DFT results

| formula | functional | remark | refractive index at 633 nm |
|---|---|---|---|
| amorphous (In2O3)0.446(Ga2O3)0.207(SnO2)0.347 | r2SCAN with HSE06's shift | a learned potential made the glass | 2.072 |
| amorphous (Ga2O3)0.527(SnO2)0.473 | r2SCAN with HSE06's shift | a learned potential made the glass | 1.960 |
| amorphous In53Ga47 oxide | r2SCAN with HSE06's shift | a learned potential made the glass | 2.014 |
| amorphous Si40N11H49 (at.%, mass density 1.801 g cm⁻³) | r2SCAN with HSE06's shift | a learned potential made the glass; this method failed a lab check: refractive index | 2.507 |
| amorphous Si36B21N16H27 (at.%, mass density 2.011 g cm⁻³) | r2SCAN with HSE06's shift | a learned potential made the glass; this method failed a lab check: refractive index | 2.950 |
| amorphous (In2O3)0.373(SnO2)0.418(Al2O3)0.119(ZnO)0.09 | r2SCAN with HSE06's shift | a learned potential made the glass | 2.038 |
| amorphous Si50La34Mg16 oxide | r2SCAN with HSE06's shift | a learned potential made the glass | 1.753 |
| amorphous In82Ga10Ge8 oxide | r2SCAN with HSE06's shift | a learned potential made the glass | 2.091 |
| amorphous Si93O7 (mass density 2.470 g cm⁻³) | r2SCAN with HSE06's shift | a learned potential made the glass; this method failed a lab check: refractive index | 4.205 |
| amorphous (In2O3)0.46(MgO)0.38(SnO2)0.161 | r2SCAN with HSE06's shift | a learned potential made the glass | 2.030 |
| amorphous (In2O3)0.338(SnO2)0.561(Ga2O3)0.101 | r2SCAN with HSE06's shift | a learned potential made the glass | 2.081 |
| amorphous Si52La25Mg23 oxide | r2SCAN with HSE06's shift | a learned potential made the glass | 1.700 |
| amorphous Zn80Ga20 oxide | r2SCAN with HSE06's shift | a learned potential made the glass | 2.019 |
| amorphous (In2O3)0.8(Ga2O3)0.2 | r2SCAN with HSE06's shift | a learned potential made the glass | 2.103 |
| amorphous (SnO2)0.66(ZnO)0.18(GeO2)0.16 | r2SCAN with HSE06's shift | a learned potential made the glass | 2.028 |
| amorphous (SnO2)0.681(ZnO)0.255(Al2O3)0.064 | r2SCAN with HSE06's shift | a learned potential made the glass | 2.006 |
| amorphous Si70La16Al14 oxynitride with 69% N | r2SCAN with HSE06's shift | a learned potential made the glass | 1.983 |
| amorphous (SiO2)0.714(MgO)0.205(La2O3)0.081 | r2SCAN with HSE06's shift | a learned potential made the glass | 1.622 |
| amorphous (ZnO)0.622(GeO2)0.267(In2O3)0.111 | r2SCAN with HSE06's shift | a learned potential made the glass | 1.962 |
| amorphous (In2O3)0.869(SiO2)0.131 | r2SCAN with HSE06's shift | a learned potential made the glass | 2.099 |
| amorphous Zn50Hf28Ga22 oxide | r2SCAN with HSE06's shift | a learned potential made the glass | 1.995 |
| amorphous (Al2O3)0.299(ZnO)0.507(In2O3)0.194 | r2SCAN with HSE06's shift | a learned potential made the glass | 1.877 |
| amorphous (Al2O3)0.569(SiO2)0.228(HfO2)0.146(La2O3)0.057 | r2SCAN with HSE06's shift | a learned potential made the glass | 1.719 |
| amorphous Sn38Zn34In28 oxide | r2SCAN with HSE06's shift | a learned potential made the glass | 2.094 |